Simulation summary

We ran r²SCAN on the (010) facet of Mo-Ru-Al compound MoRuAl4 (Cmmm) (8.5-Å-thick slab) and found that its E_vac − E_F is 3.87 eV.
When the (100) facet of BeCdSn2As4 (beryllium cadmium tin arsenide) (I-4) (11.6-Å-thick slab) is calculated with HSE06, the computed bandgap energy is 1.21 eV.
We ran PBEsol on a neutral Ta vacancy (site 1 of 2) in Ta3WTi2C6 (P-1) (24-atom cell) and found that its average DOS within approximately ±0.4 eV of the Fermi level is 0.283 states/eV per atom.
When Sr2AgB2S6 (C2/m) is calculated with r²SCAN, the heat of formation is -1.15 eV/atom.